{"compound": "8H-Ba2CrTaO6", "method": "r2SCAN, with PBEsol+U's ε∞", "ω_max(Γ) with LO–TO splitting [1/cm]": 833}
{"compound": "MgNi4O8", "space_group": "R-3m, No. 166", "method": "r2SCAN+U, with HSE06's ε∞", "ω_max(Γ) with LO–TO splitting [1/cm]": 683}